r2SCAN run on Ir₂RhZn₅ [I4/mmm, no. 139] finished: Rh 4d electron count per atom (filled states) = 8.8, Rh 4d-band center vs. EF (occupied states) = -2.30 eV, Ir 5d electron count per atom (filled states) = 8.5, Ir 5d-band center vs. EF (occupied states) = -2.64 eV, Zn 3d electron count per atom (filled states) = 10, Zn 3d-band center vs. EF (occupied states) = -7.44 eV
r2SCAN+U run on Cl₃Cu₂ [Cc, no. 9] finished: Cu 3d electron count per atom (filled states) = 9.6, DOS-weighted average of E − E_VBM over occupied Cu 3d states = -2.63 eV, Cl 3p electron count per atom (filled states) = 5.5, DOS-weighted average of E − E_VBM over occupied Cl 3p states = -3.10 eV